Simulation summary

| Compound | Theory | Remark | Cahill–Pohl κ_min at room temperature [W/(m·K)] | High-temperature amorphous limit of thermal conductivity (Cahill–Pohl) [W/(m·K)] | Speed of sound (longitudinal) [km/s] | Shear wave velocity [km/s] |
|---|---|---|---|---|---|---|
| melt-quenched amorphous Si0.87Mg0.13OxNy (N/(N+O) = 0.66) | r²SCAN+rVV10 | a learned potential made the glass | 1.5 | 2.1 | 8.81 | 5.05 |
| melt-quenched amorphous In0.63Ga0.27Zn0.1O1.45 | r²SCAN+rVV10 | a learned potential made the glass | 0.91 | 1.0 | 4.95 | 2.53 |
| amorphous Si42Ge27Se26Te5 | r²SCAN+rVV10 | a learned potential made the glass; its conductivities tend to be high | 0.57 | 0.60 | 4.20 | 2.43 |
| melt-quenched amorphous Ga17Se55Te28 | r²SCAN+rVV10 | a learned potential made the glass; its conductivities tend to be high | 0.27 | 0.27 | 2.30 | 1.23 |
| melt-quenched amorphous Ge0.1429Sb0.2857Te0.5714 | r²SCAN+rVV10 | a learned potential made the glass; its conductivities tend to be high | 0.25 | 0.25 | 2.27 | 1.21 |
| melt-quenched amorphous Hf0.78Zr0.22O2 | r²SCAN+rVV10 | a learned potential made the glass | 0.95 | 1.1 | 5.03 | 2.61 |
| melt-quenched amorphous Zr0.72Ta0.28O2.14 | r²SCAN+rVV10 | a learned potential made the glass | 0.96 | 1.1 | 5.30 | 2.68 |
| melt-quenched amorphous Ca0.4Si0.38Al0.22O1.49 | r²SCAN+rVV10 | a learned potential made the glass | 1.1 | 1.2 | 6.02 | 3.30 |
| melt-quenched amorphous Zn0.55Ga0.28Zr0.17O1.31 | r²SCAN+rVV10 | a learned potential made the glass | 0.96 | 1.1 | 5.08 | 2.61 |
| melt-quenched amorphous In0.51Ge0.29W0.2O1.945 | r²SCAN+rVV10 | a learned potential made the glass | 0.80 | 0.87 | 4.32 | 2.22 |
| melt-quenched amorphous Al0.69Si0.31O1.655 | r²SCAN+rVV10 | a learned potential made the glass | 1.3 | 1.6 | 7.09 | 3.96 |
| melt-quenched amorphous Al0.49Si0.34La0.17OxNy (N/(N+O) = 0.08) | r²SCAN+rVV10 | a learned potential made the glass | 1.1 | 1.3 | 6.22 | 3.33 |
| amorphous Al50Ba24Si18La8 oxynitride with 22% N | r²SCAN+rVV10 | a learned potential made the glass | 0.92 | 1.0 | 5.38 | 2.91 |
| amorphous Zn46In35Sn19 oxide | r²SCAN+rVV10 | a learned potential made the glass | 0.94 | 1.1 | 5.13 | 2.55 |
| melt-quenched amorphous Al0.1667P0.1667O0.6667 | r²SCAN+rVV10 | a learned potential made the glass | 1.1 | 1.2 | 5.84 | 3.42 |
| amorphous NbHfZrOx (Nb:Hf:Zr = 39:33:28) | r²SCAN+rVV10 | a learned potential made the glass | 0.95 | 1.1 | 5.00 | 2.74 |
| melt-quenched amorphous Si0.64Ba0.36O1.64 | r²SCAN+rVV10 | a learned potential made the glass | 0.77 | 0.83 | 4.47 | 2.42 |
| melt-quenched amorphous In0.45Ga0.28Ge0.27O1.635 | r²SCAN+rVV10 | a learned potential made the glass | 0.92 | 1.0 | 4.96 | 2.58 |
| melt-quenched amorphous Sn0.5Zn0.34Al0.16O1.58 | r²SCAN+rVV10 | a learned potential made the glass | 1.0 | 1.2 | 5.34 | 2.78 |
| melt-quenched amorphous As40Se18Te42 | r²SCAN+rVV10 | a learned potential made the glass; its conductivities tend to be high | 0.24 | 0.25 | 2.16 | 1.15 |
| amorphous As23Sb23Se54 | r²SCAN+rVV10 | a learned potential made the glass; its conductivities tend to be high | 0.27 | 0.27 | 2.26 | 1.18 |
| melt-quenched amorphous Sb5Se95 | r²SCAN+rVV10 | a learned potential made the glass; its conductivities tend to be high | 0.22 | 0.22 | 1.96 | 1.02 |